In2SbAs (I212121) by PET-OMat-S (machine-learned potential) → energy difference ΔE with respect to the P$\bar{4}$m2 arrangement having 33% dissimilar-atom pairs -4.461 meV per atom